First-principles data

Al₉Cu₂Pt₄ (P1̄, #2), Ag atom occupying a Cu lattice site, 1 in every 4 substituted by TM (remark: doubtful: it includes the strain energy of another functional's geometry) → substitution energy 0.63 eV
V2WB6 (P6/mmm), Ti substituting for V, 1 in 6 by DFT-PBEsol → substitution energy -1.16 eV
FeSi-type RuSi (P2₁3, #198), Mo atom occupying a Si lattice site, 1 in every 16 substituted by hybrid DFT (HSE06) (remark: doubtful: it includes the strain energy of another functional's geometry) → substitution energy 3.08 eV
ordered Bi₂S₀.₅Te₂.₅ (P1, #1), Sn atom occupying a Bi lattice site (site 4 of 4), 1 in every 12 substituted by HSE06+D3(BJ) (remark: doubtful) → substitution energy 0.22 eV
InB4P5 (Imm2), Si substituting for In, 1 in 5 by hybrid DFT (HSE06) → substitution energy -0.29 eV
MoTa₂N₃ (P6̄m2, #187), P atom occupying a N lattice site (next to 6 Ta), 1 in every 12 substituted by hybrid DFT (HSE06) → substitution energy 3.00 eV
CaTi2O4-type Al₂MgO₄, Co atom occupying a Mg lattice site, 1 in every 6 substituted by DFT (r2SCAN) → substitution energy 3.99 eV
ordered ZnS₀.₅Se₀.₅ (Cm, #8), P atom occupying a S lattice site (site 1 of 3), 1 in every 9 substituted by vdW-DF2 (remark: doubtful: it includes the strain energy of another functional's geometry) → substitution energy 2.18 eV
AgSrO₂ (P4/mmm, #123), N atom occupying an O lattice site, 1 in every 16 substituted by optB88-vdW (remark: doubtful: it includes the strain energy of another functional's geometry) → substitution energy 4.32 eV
Sb₂AsS₂ (C2/m, #12), Ta atom occupying a Sb lattice site (5-fold site), 1 in every 12 substituted by BEEF-vdW → substitution energy -0.56 eV
Al (I4/mmm, #139), substitutional Mg, 1 in every 36 substituted by DFT-PBEsol → substitution energy 0.10 eV
SiO₂ (P6₃22, #182), H atom occupying an O lattice site (site 1 of 2), 1 in every 24 substituted by DFT (r2SCAN) → substitution energy 7.08 eV
La2IrPd (Fm-3m), Ni substituting for Ir, 1 in 8 by DFT-PBEsol → substitution energy 0.78 eV
InZrY₂C (P4/mmm, #123), Cd atom occupying an In lattice site, 1 in every 6 substituted by DFT-PBEsol → substitution energy 0.88 eV
Ti₂WHfC₄ (R3̄m, #166), P atom occupying a C lattice site (next to 3 Hf and 3 Ti), 1 in every 16 substituted by r2SCAN-L (remark: doubtful: it includes the strain energy of another functional's geometry) → substitution energy 1.21 eV
MgC₂ (P4₂/mnm, #136), Ta atom occupying a Mg lattice site, 1 in every 16 substituted by DFT (r2SCAN) → substitution energy 1.55 eV
Co₇Ti₄Ge₆ (Im3̄m, #229), Mo atom occupying a Ti lattice site, 1 in every 8 substituted by DFT-PBEsol → substitution energy 2.01 eV
In₂RaP₂ (P6₃/mmc, #194), Cd atom occupying an In lattice site, 1 in every 12 substituted by hybrid DFT (HSE06) (remark: doubtful: it includes the strain energy of another functional's geometry) → substitution energy 0.89 eV
α-V₂O₅, Mn atom occupying a vanadium lattice site, 1 in every 8 substituted by TM (remark: doubtful: it includes the strain energy of another functional's geometry) → substitution energy 3.65 eV
Zn₂CdMg₂O₅ (Imm2, #44), Mn atom occupying a Zn lattice site (site 1 of 2), 1 in every 10 substituted by hybrid DFT (HSE06) → substitution energy -0.68 eV
Mo₃TaS₇Se (P3m1, #156), P atom occupying a S lattice site (site 3 of 7), 1 in every 28 substituted by r2SCAN+D3(BJ) → substitution energy 2.32 eV
RhNaSe₂ (R3̄m, #166), Cr atom occupying a Rh lattice site, 1 in every 7 substituted by DFT (LDA) (remark: doubtful: it includes the strain energy of another functional's geometry) → substitution energy 0.16 eV
VRbN₂ (Fd3̄m, #227), As atom occupying a N lattice site, 1 in every 16 substituted by r2SCAN+D3(BJ)-ATM (remark: doubtful: the cell's symmetry or starting geometry may have kept it from a lower structure) → substitution energy 2.08 eV
rhombohedral Sb₂Te₃, Be atom occupying a Sb lattice site, 1 in every 14 substituted by rVV10 → substitution energy 0.68 eV